DFT results

| Formula | Space group | System | Method | Computed direct band gap [eV] |
|---|---|---|---|---|
| CdZn2S3 | P3m1 | +0.8% biaxial strain in the (0001) plane | HSE06@PBE | 2.521 |
| ordered MoS0.5Se1.5 | P3m1 | - | GW (G0W0@PBE) | 1.667 |